| formula | space group | case | functional | cell volume per atom [Å³/atom] |
|---|---|---|---|---|
| SrCu₂S₂ | #139 | - | optB88-vdW | 18.2 |
| Hg4CdSe2Te3 | R3m | - | r2SCAN | 33.0 |
| K2LiAs | Cmcm | - | PBEsol | 29.8 |
| TaZrW₂C₄ | #10 | - | PBEsol | 10.9 |
| AuCuBr₆ | #148 | - | PBEsol | 26.2 |
| C₉H₆FNO₃Te | #2 | - | rVV10 | 10.9 |
| YAu₂Al | #225 | - | PBEsol | 19.1 |
| SiSSe | #119 | - | MACE-MPA-0+D3(BJ) (machine-learned potential) | 23.0 |
| SrAuAs | #187 | under biaxial strain of -1.2% in the (0001) plane | LDA | 23.3 |
| Sr₂CuZn₂Sb₃ | #194 | - | MACE-MPA-0+D3(BJ) (machine-learned potential) | 25.9 |
| Ti₂Ta₃Si₄ | #14 | - | PET-OMat-S (machine-learned potential) | 15.8 |
| Ti12Cu3Ni | I4/mmm | -1% uniaxial strain along [110] | PBEsol | 15.1 |
| Ti₂Ag₂ZnF₁₄ | #12 | - | HSE06 | 13.4 |
| Ag₂AuCu₅ | #74 | - | EAM (force field) | 14.2 |
| Ag₄SO₅ | #87 | - | PBEsol | 11.6 |
| TiAl3-type Pd₃In | - | - | r2SCAN | 16.0 |
| Zr₂S | #194 | under an applied pressure of 7.5 GPa | r2SCAN | 19.4 |
| Mn₂FeSn | #123 | - | PBEsol | 13.3 |
| TiRu₂Si | #225 | - | PET-OMat-S (machine-learned potential) | 13.5 |
| Pd₃TeSe₅ | #146 | - | r2SCAN | 21.2 |
| Sc2TiInO6 | R3 | - | PBEsol | 11.6 |
| La4NiO8 | Cmmm | - | PET-OMat-S (machine-learned potential) | 14.0 |
| Pb₇SnSe₈ | #225 | under biaxial strain of -0.5% in the (001) plane | PET-MAD-S 1.6 (machine-learned potential) | 29.1 |
| KScC2O6 | R-3 | - | PBEsol | 12.8 |